Q: What does BEEF-vdW give for a neutral Se-on-Si antisite in ZrTiSi2Se2 in P4mm (24-atom cell, from the pure elements)?
A: The formation energy is 0.74 eV.

Task: estimate the r²SCAN result for neutral V_F in Tl₂PdCuF₆ in I4/mmm (supercell size: 30 atoms).
Answer: density of electronic states g(E) within roughly 0.4 eV on either side of the Fermi level 0.274 states/eV per atom

As measured, undoped CuGaSe2 (I-42d) has a band gap of 1.68 eV (bulk).
Task: estimate the GGA-PBEsol result for B_Ga in chalcopyrite copper gallium diselenide in I-42d (1 in every 10 substituted).
Answer: theoretical maximum gap around the Fermi energy 0.248 eV and theoretical energy gap between occupied and unoccupied states 0.248 eV

Task: estimate the GGA-PBEsol result for F_C in HfRu₃C in Pm-3m (1 in every 8 substituted).
Answer: substitutional energy 3.79 eV

Task: estimate the r²SCAN result for Sc2InGa4AlAs8 in Pm.
Answer: theoretical energy gap 0.84 eV

Q: What does r²SCAN give for the (11-20) surface of nickel carbide in P6₃22 (9.0 Å slab)?
A: The vacuum work function is 4.59 eV.

Q: What does GGA-PBEsol give for K2CuO2 in I4/mmm?
A: The elastic stiffness constant C13 is 20.89 GPa, the elastic stiffness constant C33 is 87.74 GPa, the elastic stiffness constant C44 is 12.30 GPa, the maximum site-projected spin moment is 0.388 Bohr magnetons, the polycrystalline Poisson's ratio ν (Hill average) is 0.298 and the isotropic aggregate VP is 4.201 km s⁻¹.

Task: estimate the HSE result for the (100) surface of Zn₂GaNO₂ in Cmc2₁ (14.4 Å slab).
Answer: theoretical energy gap 2.77 eV

Q: What does BLYP give for neutral V_Ni in Ca₂Ni₂Zn in Immm (supercell size: 40 atoms)?
A: The density of electronic states g(E) within roughly 0.4 eV on either side of the Fermi level is 0.552 states/eV per atom.

Task: estimate the optPBE-vdW result for neutral V_Ca in CaPb₂Te₃ in P-3m1 (supercell size: 24 atoms, reference: pure elements).
Answer: formation energy 4.72 eV

Q: What does WC give for the (010) surface of NiCu₂Al₂ in Cm (7.1 Å slab) (remark: doubtful: it includes the strain energy of another functional's geometry)?
A: The surface formation energy is 2.10 J m-2.

Task: estimate the r²SCAN+rVV10 result for BaOsCoO₆ in P312.
Answer: maximum site-projected spin moment 0.530 Bohr magnetons